Simulation summary

| compound | symmetry | case | theory | work function [eV] |
|---|---|---|---|---|
| BaRhZn$_3$ | Imma | (100) face | r²SCAN+rVV10 | 3.30 |